Formula  Space group  Case  Theory  Calculated band gap [eV]
corundum-type Mg4Ta2O9  P-3c1  -  r²SCAN  4.79
Ta2Cu  Fmmm  lattice parameters set to Ta2Au values  vdW-DF-cx  0.00